First-principles data

monoclinic Cs₂Li₂HfO₄ (cesium lithium hafnium oxide) (C2/m)
functional: HSE06
computed least direct gap: 4.83 eV
computed band gap with spin-orbit coupling: 4.77 eV
density: 4.98 g/cm³
energy above competing phases: 18 meV/atom

LiBeSb (P63mc)
functional: HSE06
computed least direct gap: 1.75 eV
computed band gap with spin-orbit coupling: 1.11 eV

orthorhombic DyAlWO₆ (dysprosium aluminum tungsten oxide) (Pna2₁)
functional: HSE06
remark: 4f levels left out
computed least direct gap: 4.91 eV

Ca2ScNbO6 (R3)
functional: HSE06
computed least direct gap: 5.23 eV
computed band gap with spin-orbit coupling: 5.16 eV

PbFCl-type CaBrF (P4/nmm)
functional: HSE06
computed least direct gap: 6.60 eV
computed band gap with spin-orbit coupling: 6.43 eV

MgH2 (Pa-3)
functional: HSEsol
computed least direct gap: 4.29 eV
density: 1.61 g/cm³
energy above competing phases: 24 meV/atom
measured: MgH2 (P42/mnm): density 1.45 g/cm³

cubic Ag₃Pb₂Si₃P₆ (I4̄3m)
functional: HSE06
computed least direct gap: 1.03 eV

monoclinic AlBO₃ (P2₁/c)
functional: r2SCANh
computed least direct gap: 8.25 eV
density: 3.72 g/cm³
energy above competing phases: 39 meV/atom

tetragonal KLi₂TaTe₄ (potassium lithium tantalum telluride) (I4̄2m)
functional: HSE06+D3
computed least direct gap: 1.61 eV
density: 4.99 g/cm³
energy above competing phases: 207 meV/atom

orthorhombic Li₂HgSiSe₄ (Pmn2₁)
functional: HSE06
computed least direct gap: 2.45 eV

rhombohedral UWO₆ (uranium tungsten oxide) (R3̄)
functional: r2SCANh
computed least direct gap: 3.07 eV
density: 7.32 g/cm³
energy above competing phases: 72 meV/atom

Y2O3 (R-3c)
functional: HSE06
computed least direct gap: 6.22 eV
computed band gap with spin-orbit coupling: 6.10 eV
density: 5.18 g/cm³
energy above competing phases: 54 meV/atom
measured: Y2O3 (Ia-3): band gap 5.6 eV (approximate value); Y2O3 (cubic, Ia-3): density 5.033 g/cm³